Simulation summary

transition-state theory on rev-vdW-DF2//r²SCAN+rVV10 predicts that the reaction [CH3O]* + Ru(PhEt)(Et-chd) → [CH3O]Ru(PhEt)* + Et-chd (Ru(PhEt)(Et-chd) = (1-ethyl-1,4-cyclohexadiene)(ethylbenzene)ruthenium) at a full inhibitor layer of trimethoxy(propyl)silane (bound by Si(nPr)(OMe)3 → SiC5H13O2* + CH3O*; 1.7 per nm²) on bare TiN(100) (1.78 nm² cell, gas at 10 Pa) (remark: not checked against measurements; a spectator ligand has slipped on or left its metal; the separated products may be too high; with estimated vibrations) has a Arrhenius activation energy of desorption of the gaseous product (250 °C) of 0.63 eV and a log10 of the rate constant of desorption of the gaseous product in s⁻¹ (250 °C) of 8.4.